Computed values

* CuWF8 (No. 4): r2SCAN+rVV10 computed E_g 1.3 eV
* MnRhAl2 (No. 139): DFT (PBEsol) net magnetization 0.0 Bohr magnetons per atom
* Sb2Po2Se (P-3m1): HSE06 with spin-orbit coupling E_g (HSE06+SOC) 0.00 eV, E_inv (HSE06, negative for inverted bands) -0.81 eV
* MgFeAlTe4 (No. 156): r2SCAN meta-GGA mass per unit volume 4.69 g/cm³, energy relative to competing phases 90 meV per atom, cohesive energy of the solid 3.18 eV/atom
* NiPd2O3 (No. 131): r2SCAN+U heat of formation -0.7 eV/atom
* Cu4PdO5 (Cccm): HSE06 hybrid DFT computed minimum direct band gap 3.26 eV, mass per unit volume 6.57 g/cm³, energy relative to competing phases -4 meV per atom
* alpha-LiAlH4 (P21/c), (11-1) surface: r2SCAN meta-GGA (remark: perhaps lowered by a distortion) specific surface energy 0.2 J m-2
* NiCoSe4 (No. 10): r2SCAN meta-GGA net magnetization 0.2 Bohr magnetons per atom
* SrIrO4 (No. 60): r2SCAN meta-GGA mass per unit volume 6.31 g/cm³, energy relative to competing phases -11 meV per atom, cohesive energy of the solid 5.03 eV/atom
* In2WN4 (No. 82): r2SCAN meta-GGA average volume per atom 16 Å^3/atom
* CoGa2 (No. 123): r2SCAN meta-GGA computed E_g 0.0 eV
* ZrV2S5 (No. 2): r2SCAN+rVV10 average volume per atom 19 Å^3/atom